| Crystal | Symmetry | Method | Alloy formation enthalpy from the Pnnm parent compounds In4Se3 and In4S3 [meV/atom] |
|---|---|---|---|
| monoclinic In8SeS5 | P2/m | LDA | 1.888 |